Relaxed structures from a DFT study of the ligand transfer F* + BCl3 → Cl* + BFCl2, which hands Cl to a top Hf atom (originally bonded to 6 F) on HfF4(100)

They can include metastable forms and reference structures, such as a clean host or a free molecule. Learned potentials proposed many of the starting structures, and made any amorphous part.

A slab (BCl3F128Hf32), relaxed in r2SCAN+rVV10 with the first 54 atoms held:
164
Lattice="12.5099 0 0 -3.1301 12.1119 0 0 0 30" pbc="T T F"
F 6.862 3.337 6
F -0.847 4.198 6.009
F -0.958 9.393 6
F 3.844 10.254 6.009
F 12.185 1.041 6.611
F 3.534 3.062 6.595
F 4.365 7.097 6.611
F 8.224 9.118 6.595
F 9.27 5.714 6.898
F 1.45 11.769 6.898
F 7.005 0.626 7.086
F -0.815 6.682 7.086
F 9.272 3.13 7.294
F 1.452 9.186 7.294
Hf 7.364 2.529 7.61
Hf 10.753 4.718 7.566
Hf -0.456 8.585 7.61
Hf 2.933 10.774 7.566
F 1.586 2.205 8.095
F 6.276 8.261 8.095
F 4.196 5.037 8.199
F 8.885 11.093 8.199
F 5.468 2.561 8.308
F 10.158 8.617 8.308
F 11.482 2.902 8.389
F 3.661 8.958 8.389
Hf -0.117 1.059 8.47
Hf 3.429 3.119 8.461
Hf 4.573 7.115 8.47
Hf 8.118 9.175 8.461
F 7.421 4.031 8.985
F -0.319 5.206 9.028
F -0.399 10.087 8.985
F 4.371 11.262 9.028
F 1.973 4.347 9.243
F 6.662 10.404 9.243
F 10.512 0.708 9.254
F 3.602 1.217 9.28
F 8.157 1.512 9.276
F 6.129 6.044 9.302
F 2.691 6.764 9.254
F 8.292 7.274 9.28
F 0.337 7.568 9.277
F -1.691 12.1 9.302
F 9.638 5.04 9.384
F 1.818 11.096 9.384
F 0.243 1.979 10.409
F 4.248 3.604 10.396
Hf 7.881 5.522 10.368
Hf 1.084 5.927 10.354
F 4.932 8.034 10.409
F 8.938 9.661 10.396
Hf 0.06 11.578 10.368
Hf 5.774 11.983 10.354
F 7.152 0.305 11.406
F 6.283 4.601 11.412
F 2.777 5.401 11.418
F -0.663 6.376 11.415
F 0.851 9.961 11.449
F -1.53 10.653 11.415
F 7.468 11.454 11.414
F 4.661 0.386 11.508
F 2.288 0.922 11.523
F 9.442 1.51 11.519
F 8.657 3.917 11.466
F 0.608 4.205 11.455
F 9.354 6.456 11.498
F 6.977 6.977 11.52
F 1.611 7.565 11.522
F 5.301 10.258 11.451
F 0 0.392 12.338
Hf 0.914 2.27 12.335
Hf 4.385 4.428 12.31
F 4.691 6.445 12.348
Hf 5.605 8.328 12.334
Hf 9.077 10.484 12.311
F 2.781 3.085 12.367
F 7.477 9.136 12.365
F 5.168 2.574 12.729
F 11.425 2.575 12.71
F 3.603 8.628 12.709
F 9.862 8.63 12.747
Hf 5.965 0.715 13.11
F 7.552 2.073 13.073
Hf 9.431 2.87 13.127
F 10.327 4.756 13.061
Hf 10.646 6.765 13.113
F -0.265 8.12 13.139
Hf 1.609 8.929 13.121
F 2.529 10.811 13.078
F 0.897 3.609 13.941
F 5.702 4.759 13.923
F -0.215 5.764 13.922
F 5.586 9.673 13.928
F 0.268 10.288 13.95
F -2.135 10.834 13.928
F 4.489 11.85 13.928
F 4.034 0.554 14.001
F 9.735 0.999 14.036
F 1.594 1.213 14.044
F 8.085 4.167 14.041
F 3.183 4.901 13.983
F 8.691 6.567 13.975
F 1.926 7.027 14.016
F 6.293 7.275 14.035
F 7.861 10.97 13.962
F 6.114 1.459 15.035
F 10.197 3.228 15.036
F 2.337 9.243 15.042
Hf 1.426 5.272 15.064
Hf 7.151 5.684 15.089
F -1.765 7.44 15.055
Hf 6.126 11.324 15.074
Hf -0.654 11.745 15.089
F 6.999 9.725 16.047
F 2.315 3.668 16.051
F 5.361 6.031 16.15
F 0.487 6.841 16.128
F -1.033 9.903 16.09
F 4.507 10.484 16.129
F 8.337 0.758 16.183
F 6.738 3.934 16.212
F -0.155 4.437 16.179
F 8.919 5.232 16.202
F 1.101 11.255 16.162
F -2.38 11.985 16.251
F 10.645 0.015 16.4
F 2.843 1.174 16.398
F 7.505 7.222 16.409
F 2.753 6.055 16.472
Hf 6.896 2.006 16.976
Hf 10.467 4.114 16.977
Hf -0.946 8.062 16.977
Hf 2.644 10.163 16.972
F 11.457 2.262 17.073
F 4.881 2.412 17.072
F 3.717 8.329 17.095
F 9.556 8.489 17.07
F 8.788 2.914 17.249
F 6.19 0.071 17.333
F 0.99 8.938 17.274
F 10.903 6.134 17.394
Hf 2.95 2.728 17.845
Hf 4.197 6.51 17.837
Hf 12.015 0.463 17.853
Hf 7.579 8.732 17.865
F 4.217 4.512 18.121
F 8.65 10.56 18.093
F 1.152 1.589 18.184
F 5.97 7.266 18.364
F 6.171 9.845 18.513
F 1.779 4.031 18.606
F -0.307 11.228 18.572
F 6.846 2.19 18.841
F 10.58 4.006 18.844
F -0.994 8.383 18.837
F 2.775 10.087 18.838
F 10.835 0.798 19.275
F 3.531 1.764 19.376
F 8.328 8.056 19.454
Cl 3.059 6.889 19.808
B -0.59 11.216 19.862
Cl -2.248 11.669 20.305
Cl 0.547 10.763 21.053

A slab (BCl3F128Hf32), relaxed in r2SCAN+rVV10 with the first 54 atoms held:
164
Lattice="12.5099 0 0 -3.1301 12.1119 0 0 0 30" pbc="T T F"
F 6.862 3.337 6
F -0.847 4.198 6.009
F -0.958 9.393 6
F 3.844 10.254 6.009
F 12.185 1.041 6.611
F 3.534 3.062 6.595
F 4.365 7.097 6.611
F 8.224 9.118 6.595
F 9.27 5.714 6.898
F 1.45 11.769 6.898
F 7.005 0.626 7.086
F -0.815 6.682 7.086
F 9.272 3.13 7.294
F 1.452 9.186 7.294
Hf 7.364 2.529 7.61
Hf 10.753 4.718 7.566
Hf -0.456 8.585 7.61
Hf 2.933 10.774 7.566
F 1.586 2.205 8.095
F 6.276 8.261 8.095
F 4.196 5.037 8.199
F 8.885 11.093 8.199
F 5.468 2.561 8.308
F 10.158 8.617 8.308
F 11.482 2.902 8.389
F 3.661 8.958 8.389
Hf -0.117 1.059 8.47
Hf 3.429 3.119 8.461
Hf 4.573 7.115 8.47
Hf 8.118 9.175 8.461
F 7.421 4.031 8.985
F -0.319 5.206 9.028
F -0.399 10.087 8.985
F 4.371 11.262 9.028
F 1.973 4.347 9.243
F 6.662 10.404 9.243
F 10.512 0.708 9.254
F 3.602 1.217 9.28
F 8.157 1.512 9.276
F 6.129 6.044 9.302
F 2.691 6.764 9.254
F 8.292 7.274 9.28
F 0.337 7.568 9.277
F -1.691 12.1 9.302
F 9.638 5.04 9.384
F 1.818 11.096 9.384
F 0.243 1.979 10.409
F 4.248 3.604 10.396
Hf 7.881 5.522 10.368
Hf 1.084 5.927 10.354
F 4.932 8.034 10.409
F 8.938 9.661 10.396
Hf 0.06 11.578 10.368
Hf 5.774 11.983 10.354
F 7.16 0.309 11.418
F 0.61 4.204 11.449
F 6.29 4.6 11.415
F 2.782 5.401 11.412
F -0.669 6.366 11.406
F -1.538 10.657 11.413
F 7.467 11.456 11.418
F 4.661 0.402 11.5
F 2.287 0.923 11.518
F 9.438 1.512 11.519
F 8.669 3.915 11.465
F 9.353 6.441 11.509
F 6.98 6.98 11.522
F 1.616 7.562 11.522
F 0.834 9.964 11.452
F 5.301 10.258 11.453
F 0 0.391 12.348
Hf 0.916 2.273 12.333
Hf 4.389 4.43 12.312
F 4.696 6.447 12.346
Hf 5.604 8.325 12.336
Hf 9.073 10.484 12.312
F 2.788 3.084 12.364
F 7.471 9.14 12.372
F 5.173 2.577 12.736
F 11.423 2.571 12.714
F 3.603 8.628 12.705
F 9.855 8.625 12.736
F 2.511 10.813 13.037
Hf 5.955 0.715 13.113
F 7.557 2.061 13.105
Hf 9.43 2.868 13.128
F 10.342 4.754 13.095
Hf 10.657 6.767 13.111
F -0.27 8.13 13.093
Hf 1.61 8.931 13.119
F 0.901 3.617 13.923
F 5.699 4.774 13.935
F -0.19 5.792 13.914
F 5.573 9.672 13.934
F -2.127 10.815 13.918
F 4.024 0.522 13.995
F 9.728 0.966 14.02
F 1.614 1.218 14.025
F 8.088 4.194 14.006
F 3.179 4.92 13.963
F 8.714 6.591 13.998
F 1.924 7.063 14.043
F 6.292 7.277 14.05
F 0.262 10.249 14.005
F 7.862 10.962 13.981
F 4.448 11.824 13.96
F 6.078 1.452 15.037
F -1.723 7.478 15.046
F 2.361 9.306 15.023
F 10.168 3.177 15.052
Hf 1.441 5.27 15.072
Hf 7.173 5.693 15.1
Hf 6.106 11.321 15.072
Hf -0.672 11.74 15.086
F 2.312 3.663 16.029
F 7.007 9.691 16.02
F 8.318 0.784 16.148
F -0.179 4.424 16.118
F -2.447 12.075 16.136
F 6.777 3.909 16.184
F 8.934 5.203 16.189
F 5.411 5.972 16.222
F 0.51 6.816 16.174
F -1.095 9.958 16.174
F 4.545 10.463 16.201
F 1.063 11.272 16.207
F 2.814 1.17 16.408
F 2.805 6.055 16.427
F 7.524 7.199 16.443
F 7.447 12.069 16.477
Hf 6.877 2.011 16.979
Hf 10.482 4.094 16.976
Hf -0.933 8.052 16.98
Hf 2.63 10.169 16.972
F 11.532 2.244 17.066
F 4.872 2.435 17.075
F 3.54 8.291 17.06
F 9.557 8.449 17.077
F 6.19 0.073 17.319
F 8.809 2.899 17.298
F 0.945 8.973 17.26
F 10.896 6.109 17.365
Hf 12.029 0.442 17.832
Hf 4.217 6.532 17.834
Hf 7.635 8.83 17.833
Hf 2.89 2.688 17.86
F 3.95 4.512 18.077
F 5.758 7.839 18.091
F 8.973 10.558 18.14
F 1.281 1.211 18.373
F 1.463 3.789 18.488
F 6.55 10.211 18.591
F 6.836 2.173 18.847
F 10.71 3.959 18.833
F -0.993 8.254 18.844
F 2.749 10.097 18.839
F 6.01 5.567 19.085
F 8.106 7.773 19.344
F 11.105 0.746 19.43
F 3.634 2.02 19.455
Cl 2.992 6.886 19.762
Cl 8.215 4.724 20.238
B 6.755 5.618 20.237
Cl 6.105 6.483 21.569
